Relaxed structures from a DFT study of As on Ge's site next to Sn on Ge's site in Ge (Fd-3m); at the measured lattice

They can include metastable forms, forms that only their symmetry keeps from distorting, and reference structures, such as a clean host or a free molecule. Many lattices were held, and may come from another functional. Learned potentials proposed many of the starting structures, and made any amorphous part.

A supercell with the defect (1 As, 214 Ge and 1 Sn atoms, charge +1), relaxed in r2SCAN:
216
Lattice="-16.9712 0.0001 0 -0.0001 16.9732 0 0 0 -16.9735" pbc="T T T"
Ge -16.274 0.713 -16.275
Ge -10.605 0.709 -16.285
Ge -4.936 0.707 -16.279
Ge -13.442 3.534 -16.265
Ge -7.774 3.541 -16.272
Ge -2.122 3.538 -16.268
Ge -16.266 6.365 -16.267
Ge -10.607 6.378 -16.279
Ge -4.949 6.366 -16.267
Ge -13.438 9.191 -16.267
Ge -7.776 9.194 -16.268
Ge -2.123 9.192 -16.266
Ge -16.267 12.019 -16.268
Ge -10.601 12.013 -16.275
Ge -4.95 12.021 -16.267
Ge -13.439 14.848 -16.283
Ge -7.78 14.845 -16.265
Ge -2.124 14.849 -16.268
Ge -11.997 2.128 -14.862
Ge -6.337 2.129 -14.878
Ge -0.71 2.123 -14.854
Ge -14.848 4.954 -14.852
Ge -9.185 4.977 -14.878
Ge -3.532 4.955 -14.855
Ge -12.021 7.781 -14.856
Ge -6.36 7.784 -14.855
Ge -0.707 7.78 -14.854
Ge -14.856 10.602 -14.859
Ge -9.192 10.606 -14.854
Ge -3.535 10.609 -14.854
Ge -12.042 13.414 -14.875
Ge -6.361 13.438 -14.852
Ge -0.713 13.431 -14.859
Ge -14.872 16.245 -14.875
Ge -9.187 16.29 -14.861
Ge -3.534 16.266 -14.856
Ge -13.483 0.73 -13.487
Ge -7.737 0.712 -13.467
Ge -10.603 3.578 -13.467
Ge -10.585 14.804 -13.487
Ge -2.125 0.708 -13.439
Ge -16.263 3.534 -13.443
Ge -4.944 3.54 -13.439
Ge -13.437 6.368 -13.438
Ge -7.775 6.371 -13.44
Ge -2.12 6.364 -13.438
Ge -16.267 9.191 -13.438
Ge -10.606 9.19 -13.439
Ge -4.951 9.196 -13.438
Ge -13.44 12.005 -13.438
Ge -7.781 12.024 -13.443
Ge -2.124 12.02 -13.438
Ge -16.282 14.848 -13.438
Ge -4.947 14.85 -13.438
Ge -9.11 2.205 -12.126
As -12.094 16.193 -12.094
Ge -14.857 2.126 -12.002
Ge -3.533 2.125 -12.025
Ge -12.019 4.961 -12.022
Ge -6.347 4.968 -12.027
Ge -0.706 4.95 -12.023
Ge -14.852 7.781 -12.024
Ge -9.189 7.782 -12.025
Ge -3.53 7.786 -12.026
Ge -12.022 10.598 -12.024
Ge -6.365 10.61 -12.022
Ge -0.71 10.605 -12.027
Ge -14.874 13.413 -12.043
Ge -9.189 13.43 -12.002
Ge -3.535 13.435 -12.024
Ge -6.353 16.268 -12.022
Ge -0.718 16.265 -12.024
Ge -16.283 0.707 -10.606
Sn -10.576 0.738 -10.581
Ge -4.944 0.708 -10.607
Ge -2.124 3.538 -10.608
Ge -13.465 3.576 -10.604
Ge -7.756 3.559 -10.608
Ge -16.278 6.377 -10.608
Ge -10.606 6.371 -10.607
Ge -4.94 6.375 -10.607
Ge -13.44 9.189 -10.606
Ge -7.777 9.191 -10.608
Ge -2.121 9.194 -10.607
Ge -16.275 12.012 -10.601
Ge -10.607 12.004 -10.606
Ge -4.938 12.008 -10.608
Ge -13.486 14.801 -10.584
Ge -7.739 14.822 -10.604
Ge -2.126 14.847 -10.606
Ge -6.36 2.12 -9.197
Ge -0.714 2.128 -9.188
Ge -14.873 4.976 -9.189
Ge -9.194 4.955 -9.197
Ge -3.535 4.953 -9.194
Ge -12.022 7.781 -9.192
Ge -6.361 7.78 -9.194
Ge -0.714 7.786 -9.192
Ge -14.851 10.604 -9.193
Ge -9.186 10.602 -9.188
Ge -3.529 10.601 -9.192
Ge -12 13.429 -9.189
Ge -6.339 13.414 -9.189
Ge -0.712 13.435 -9.193
Ge -14.858 16.287 -9.189
Ge -3.534 16.265 -9.192
Ge -12.12 2.202 -9.114
Ge -9.112 16.167 -9.114
Ge -7.756 0.707 -7.756
Ge -2.124 0.706 -7.776
Ge -16.27 3.539 -7.774
Ge -4.951 3.536 -7.779
Ge -10.608 3.559 -7.756
Ge -13.439 6.369 -7.775
Ge -7.779 6.364 -7.779
Ge -2.124 6.365 -7.777
Ge -16.268 9.192 -7.775
Ge -10.608 9.191 -7.776
Ge -4.95 9.191 -7.777
Ge -13.444 12.021 -7.779
Ge -7.776 12.017 -7.775
Ge -2.123 12.019 -7.775
Ge -16.265 14.843 -7.779
Ge -4.946 14.848 -7.775
Ge -13.464 0.708 -7.739
Ge -10.606 14.823 -7.739
Ge -9.194 2.12 -6.363
Ge -3.535 2.123 -6.364
Ge -6.363 4.952 -6.366
Ge -0.71 4.954 -6.362
Ge -14.851 7.782 -6.363
Ge -9.191 7.78 -6.364
Ge -3.536 7.78 -6.364
Ge -12.019 10.609 -6.366
Ge -6.361 10.606 -6.362
Ge -0.708 10.608 -6.363
Ge -14.85 13.437 -6.362
Ge -3.533 13.435 -6.362
Ge -12.02 16.267 -6.354
Ge -0.706 16.268 -6.366
Ge -14.873 2.127 -6.342
Ge -12.023 4.968 -6.349
Ge -9.188 13.414 -6.342
Ge -6.347 16.264 -6.349
Ge -7.779 3.536 -4.951
Ge -4.951 6.364 -4.95
Ge -16.277 0.706 -4.937
Ge -10.606 0.708 -4.943
Ge -4.94 0.707 -4.939
Ge -13.439 3.539 -4.945
Ge -2.124 3.537 -4.949
Ge -16.266 6.365 -4.948
Ge -10.607 6.375 -4.939
Ge -13.439 9.194 -4.949
Ge -7.778 9.191 -4.949
Ge -2.123 9.192 -4.949
Ge -16.267 12.02 -4.948
Ge -10.608 12.01 -4.937
Ge -4.95 12.02 -4.948
Ge -13.438 14.849 -4.946
Ge -7.776 14.849 -4.945
Ge -2.121 14.848 -4.95
Ge -12.021 2.125 -3.536
Ge -6.361 2.124 -3.538
Ge -0.713 2.124 -3.531
Ge -14.851 4.954 -3.535
Ge -9.19 4.954 -3.538
Ge -3.535 4.953 -3.538
Ge -12.022 7.786 -3.531
Ge -6.361 7.78 -3.538
Ge -0.707 7.78 -3.536
Ge -14.851 10.608 -3.537
Ge -9.19 10.602 -3.531
Ge -3.535 10.608 -3.536
Ge -12.021 13.435 -3.535
Ge -6.361 13.436 -3.535
Ge -0.708 13.436 -3.537
Ge -14.852 16.266 -3.535
Ge -9.189 16.266 -3.536
Ge -3.529 16.265 -3.531
Ge -13.439 0.708 -2.125
Ge -7.776 0.707 -2.124
Ge -2.12 0.707 -2.119
Ge -16.267 3.538 -2.121
Ge -10.607 3.539 -2.124
Ge -4.949 3.538 -2.123
Ge -13.439 6.364 -2.119
Ge -7.777 6.366 -2.123
Ge -2.123 6.365 -2.121
Ge -16.266 9.192 -2.121
Ge -10.608 9.195 -2.119
Ge -4.95 9.193 -2.121
Ge -13.438 12.02 -2.122
Ge -7.777 12.02 -2.121
Ge -2.123 12.021 -2.121
Ge -16.267 14.849 -2.123
Ge -10.606 14.849 -2.125
Ge -4.951 14.848 -2.119
Ge -14.85 2.123 -0.712
Ge -9.184 2.13 -0.717
Ge -3.528 2.125 -0.716
Ge -12.018 4.951 -0.708
Ge -6.359 4.956 -0.713
Ge -0.706 4.953 -0.708
Ge -14.85 7.78 -0.708
Ge -9.189 7.787 -0.716
Ge -3.534 7.781 -0.709
Ge -12.024 10.606 -0.71
Ge -6.362 10.609 -0.708
Ge -0.708 10.607 -0.71
Ge -14.856 13.431 -0.715
Ge -9.192 13.437 -0.712
Ge -3.535 13.437 -0.708
Ge -12.021 16.266 -0.718
Ge -6.363 16.269 -0.708
Ge -0.709 16.263 -0.71
